Within DFT (r2SCAN), a dilute Pd solute in Ti4GeSi3 (P21/m) is found to have a Ge-site substitutional solution enthalpy of Pd of 0.78 eV, an E_sol(Pd_Ge) at the solubility limit of 1.80 eV and a ΔV per Pd-for-Ge substitution of 3.9 Å³.